Computed values

compound & space group & theory & result \\
\hline
Ca₃La₂Ag₃InF₁₈ & P3 & PBE0 & density 5.38 g/cm³; energy relative to the most stable decomposition products 28 meV atom⁻¹ \\
LiTiO(AsO₄) (lithium titanyl arsenate) & Pnma & r2SCAN+rVV10 & density 3.82 g/cm³; energy relative to the most stable decomposition products -4 meV atom⁻¹; crystal binding energy relative to isolated atoms 5.36 eV per atom \\